First-principles data

Task: estimate the rSCAN result for a two-dimensional (2D) nanosheet of WSSe [R3m] (thickness of 2 layers) (remark: doubtful).
Answer: VBM depth below vacuum 5.88 eV

Q: What does PBE+D3(BJ) give for a (110) slab of tiemannite (mercury selenide) (film thickness 15.5 Å)?
A: The VBM depth below vacuum is 5.25 eV.
In the lab, HgSe (F-43m) shows an ionisation energy of 5.8 eV (photoelectric threshold).

Task: estimate the PBE+D3 result for the (110) surface of chalcopyrite Ga2PAs [I-42d] (5.9 Å film).
Answer: VBM depth below vacuum 5.17 eV

Q: What does GGA-PBE give for a (0001) slab of SnO2 (tin dioxide) [P3_221] (film thickness 14.6 Å)?
A: The VBM depth below vacuum is 7.26 eV.
Measurements on SnO2 (P42/mnm) find an ionisation energy of 7.9 eV (valence band maximum relative to vacuum).

Q: What does GGA-PBE give for the (11-20) surface of HgSnN2 [R3m] (5.4 Å film)?
A: The VBM depth below vacuum is 5.02 eV.

Task: estimate the GGA-PBEsol result for a (100) slab of ordered In0.5Ga0.5Sb [Pmn2_1] (film thickness 8.8 Å).
Answer: VBM depth below vacuum 4.82 eV

Task: estimate the r²SCAN result for a (11-20) slab of Mg3SSeTe [P3m1] (film thickness 6.4 Å).
Answer: VBM depth below vacuum 5.86 eV

Q: What does GGA-PBEsol give for a (11-20) slab of CdInAlO4 [R3m] (film thickness 8.3 Å)?
A: The VBM depth below vacuum is 5.93 eV.